{"formula": "NaLaTi2O6", "sg": "Amm2", "case": "+2.4% biaxial strain in the (010) plane, other dimensions held", "xc": "DFT-PBEsol", "remark": "doubtful", "hole conductivity effective mass (directional harmonic mean) [m_e]": 1.299}
{"formula": "YAlN2", "sg": "R-3m", "xc": "TPSS", "hole conductivity effective mass (directional harmonic mean) [m_e]": 0.431}
{"formula": "Ga3AlAs4", "sg": "P3m1", "xc": "GLLB-SC", "hole conductivity effective mass (directional harmonic mean) [m_e]": 0.178}
{"formula": "Al3AsSb2", "sg": "P-4m2", "case": "+0.75% uniaxial strain along [001]", "xc": "DFT-PBE", "hole conductivity effective mass (directional harmonic mean) [m_e]": 0.167, "strain energy per atom [meV/atom]": 0.278, "uniaxial tensile stress (negative in compression) [GPa]": 0.440}